## NbNi14Cu (P4/mmm)
r2SCAN results
DOS at the Fermi level: 1.11 per eV per atom

## BaAgAl2 (R-3m)
r2SCAN results
DOS at the Fermi level: 0.43 per eV per atom

## AgAuTeSe3 (P2_1/m)
r²SCAN+rVV10 results
DOS at the Fermi level: 0.023 per eV per atom

## MgZrRhGa (F-43m)
r2SCAN results
DOS at the Fermi level: 0.54 per eV per atom

## Nb2CoP (P2_1/m)
r2SCAN results
DOS at the Fermi level: 0.53 per eV per atom

## FeNi14Pd (Amm2)
r2SCAN results
DOS at the Fermi level: 1.06 per eV per atom

## Hf4Co4Ge7 (I4/mmm)
r2SCAN results
DOS at the Fermi level: 0.46 per eV per atom

## PtCd (P4/mmm)
r2SCAN results
DOS at the Fermi level: 0.26 per eV per atom

## Ba2Pt6SiP (R-3m)
r2SCAN results
DOS at the Fermi level: 0.37 per eV per atom

## FeRuIrGa (F-43m)
r2SCAN results
DOS at the Fermi level: 0.36 per eV per atom

## Ca2ScRh5B2 (P4/mbm)
r2SCAN results
DOS at the Fermi level: 0.36 per eV per atom

## Pd2NiSi (Cmcm)
r2SCAN results
DOS at the Fermi level: 0.41 per eV per atom

## ordered La2Mg0.5Zn0.5 (P4/mmm)
r2SCAN results
DOS at the Fermi level: 0.66 per eV per atom

## BaSr5Mg6 (Cmmm)
r2SCAN results
DOS at the Fermi level: 0.87 per eV per atom

## Sr2Pd3AuZn4 (P-4m2)
r2SCAN results
DOS at the Fermi level: 0.35 per eV per atom

## La3RhIrPdSn3 (P-6)
r2SCAN results
DOS at the Fermi level: 0.56 per eV per atom

## W5Si3-type V5Si3
r2SCAN results
DOS at the Fermi level: 0.58 per eV per atom

## AuAlTe (C2/m)
r²SCAN+rVV10 results
DOS at the Fermi level: 0.084 per eV per atom

## InTe (P4/m)
r²SCAN+rVV10 results
DOS at the Fermi level: 0.26 per eV per atom

## Ta3Ru4Zn (P4/mmm)
r2SCAN results
DOS at the Fermi level: 0.46 per eV per atom

## C14 MgZn2
r2SCAN results
DOS at the Fermi level: 0.21 per eV per atom

## BaCu2Ga2Al (Cmcm)
r2SCAN results
DOS at the Fermi level: 0.23 per eV per atom

## ScZrAl2 (Cmmm)
r2SCAN results
DOS at the Fermi level: 0.62 per eV per atom

## Ba2Ag4Sn5 (Immm)
r2SCAN results
DOS at the Fermi level: 0.42 per eV per atom